First-principles data

cubic RbZn₁₃ (space group Fm3̄c, No. 226) was studied in r²SCAN, where its density equals 6.82 g/cm³, its cohesive energy equals 1.50 eV/atom and its states at Fermi level equals 0.14 per eV per atom.
Experiment gives InS (Pnnm) a density of 5.18 g/cm³. cubic indium monosulfide (space group Fm3̄m, No. 225) was studied in r²SCAN, where its density equals 5.45 g/cm³, its energy above competing phases equals 167 meV/atom, its cohesive energy equals 3.22 eV/atom and its states at Fermi level equals 0.51 per eV per atom.
Within r²SCAN, monoclinic Cu₂Nb₄O₁₁ (space group Cc, No. 9) is found to have a density of 5.34 g/cm³, an energy above competing phases of 43 meV/atom and a cohesive energy of 6.24 eV/atom.
Within r2SCAN+rVV10, tetragonal Sr₃Ag₈TiNb₃O₁₃ (space group P4/n, No. 85) is found to have a density of 6.89 g/cm³, an energy above competing phases of 80 meV/atom, a cohesive energy of 5.56 eV/atom and a states at Fermi level of 0.10 per eV per atom.
Within r²SCAN, orthorhombic AcFeO₃ (space group Imma, No. 74) is found to have a density of 8.72 g/cm³, an energy above competing phases of -108 meV/atom and a cohesive energy of 6.12 eV/atom.
trigonal CsNi₂CoO₆ (space group P3̄1m, No. 162) was studied in r2SCAN+U+rVV10, where its density equals 4.79 g/cm³ and its energy above competing phases equals -22 meV/atom.
trigonal CaLa₄Ti₄O₁₅ (space group P3̄c1, No. 165) was studied in PBEsol, where its density equals 5.99 g/cm³.
Within r²SCAN, MnCd2In4Pb2 (space group Cmmm) is found to have a density of 8.31 g/cm³, an energy above competing phases of 80 meV/atom, a cohesive energy of 2.23 eV/atom and a states at Fermi level of 0.46 per eV per atom.
Within r2SCAN+rVV10, tetragonal Be₆SnTe₈ (space group P4̄2m, No. 111) is found to have a density of 5.27 g/cm³, an energy above competing phases of 30 meV/atom and a cohesive energy of 3.50 eV/atom.
hexagonal Zr₃C₂Cl₂ (space group P6₃mc, No. 186) was studied in r²SCAN, where its density equals 5.07 g/cm³, its energy above competing phases equals -14 meV/atom, its cohesive energy equals 6.51 eV/atom and its states at Fermi level equals 0.19 per eV per atom.
tetragonal LiAgBeSiTe₄ (space group I4̄, No. 82) was studied in r2SCAN+rVV10, where its density equals 5.06 g/cm³, its energy above competing phases equals 61 meV/atom and its cohesive energy equals 3.27 eV/atom.
Within r²SCAN, rhombohedral Ba₃PbRuO₆ (space group R3̄c, No. 167) is found to have a density of 7.28 g/cm³, an energy above competing phases of 39 meV/atom and a cohesive energy of 5.12 eV/atom.
trigonal NaAgZn₄Sc₂O₈ (space group P3̄m1, No. 164) was studied in r²SCAN, where its density equals 5.17 g/cm³, its energy above competing phases equals 3 meV/atom and its cohesive energy equals 4.76 eV/atom.
Within r²SCAN, rhombohedral Lu₅In₅Te₈Se₂ (space group R3̄m, No. 166) is found to have a density of 6.82 g/cm³, an energy above competing phases of 51 meV/atom and a cohesive energy of 3.97 eV/atom.
Li2TaNbRh2In2 (space group R3m) was studied in r²SCAN, where its density equals 9.57 g/cm³ and its energy above competing phases equals 25 meV/atom.
orthorhombic CaBeP₂ (space group Pnma, No. 62) was studied in r²SCAN, where its density equals 2.69 g/cm³, its energy above competing phases equals 50 meV/atom, its cohesive energy equals 4.02 eV/atom and its states at Fermi level equals 0.01 per eV per atom.
Within r²SCAN, YMgAu4 (space group F-43m) is found to have a density of 12.50 g/cm³, an energy above competing phases of 187 meV/atom, a cohesive energy of 3.78 eV/atom and a states at Fermi level of 0.56 per eV per atom.
Within r²SCAN, monoclinic NaCuS₂ (space group C2/m, No. 12) is found to have a density of 3.01 g/cm³, an energy above competing phases of 60 meV/atom, a cohesive energy of 3.33 eV/atom and a states at Fermi level of 0.17 per eV per atom.
hexagonal HfVN₃ (space group P6₃/mmc, No. 194) was studied in r²SCAN, where its density equals 8.02 g/cm³, its energy above competing phases equals 254 meV/atom, its cohesive energy equals 6.24 eV/atom and its states at Fermi level equals 0.28 per eV per atom.
Within r2SCAN+rVV10, Ge4Te3S (space group R-3m) is found to have a density of 5.44 g/cm³ and an energy above competing phases of 26 meV/atom.
orthorhombic BaCdSiS₄ (space group Ama2, No. 40) was studied in r2SCAN+rVV10, where its density equals 3.74 g/cm³, its energy above competing phases equals 6 meV/atom and its cohesive energy equals 4.32 eV/atom.
Within r²SCAN, hexagonal Mg₃MoB₈ (space group P6/mmm, No. 191) is found to have a density of 3.81 g/cm³, an energy above competing phases of 33 meV/atom, a cohesive energy of 5.26 eV/atom and a states at Fermi level of 0.24 per eV per atom.
Within r²SCAN, orthorhombic disilicon carbide (space group Pna2₁, No. 33) is found to have a density of 2.89 g/cm³, an energy above competing phases of 675 meV/atom, a cohesive energy of 5.17 eV/atom and a states at Fermi level of 0.17 per eV per atom.
Experimentally, TlPF6 (phase not stated) has a density of 4.6 g/cm³ (298 K). Within r2SCAN+rVV10, hexagonal thallium hexafluorophosphate (space group P6₃/mmc, No. 194) is found to have a density of 5.09 g/cm³, an energy above competing phases of 7 meV/atom and a cohesive energy of 4.11 eV/atom.
rhombohedral Cu₆V₂SeS₇ (space group R3m, No. 160) was studied in r2SCAN+rVV10, where its density equals 4.24 g/cm³, its energy above competing phases equals 1 meV/atom and its cohesive energy equals 4.36 eV/atom.
Within r2SCAN+U, orthorhombic BiCrMoO₆ (space group Pna2₁, No. 33) is found to have a density of 6.91 g/cm³ and an energy above competing phases of 16 meV/atom.
Within r²SCAN, K2Zn2As2Br (space group I4/mmm) is found to have a density of 4.09 g/cm³, an energy above competing phases of 42 meV/atom, a cohesive energy of 2.53 eV/atom and a states at Fermi level of 0.16 per eV per atom.
FeCr2Te4 (space group C2/m) was studied in r²SCAN, where its density equals 6.50 g/cm³, its energy above competing phases equals 52 meV/atom, its cohesive energy equals 3.27 eV/atom and its states at Fermi level equals 0.30 per eV per atom.
Ga9ON7 (space group P3m1) was studied in r²SCAN, where its density equals 5.96 g/cm³, its energy above competing phases equals 152 meV/atom, its cohesive energy equals 4.24 eV/atom and its states at Fermi level equals 0.10 per eV per atom.
Within r²SCAN, Ga3AlN4 (space group I-42m) is found to have a density of 5.45 g/cm³, an energy above competing phases of 11 meV/atom and a cohesive energy of 4.79 eV/atom.
Within r2SCAN+rVV10, tetragonal LaZnSnAs (space group I4/mmm, No. 139) is found to have a density of 6.97 g/cm³, an energy above competing phases of 167 meV/atom, a cohesive energy of 3.87 eV/atom and a states at Fermi level of 0.32 per eV per atom.
orthorhombic Mg₃Ga₂Sb₂TeSe₂ (space group Imm2, No. 44) was studied in r2SCAN+rVV10, where its density equals 4.30 g/cm³, its energy above competing phases equals 98 meV/atom and its cohesive energy equals 3.28 eV/atom.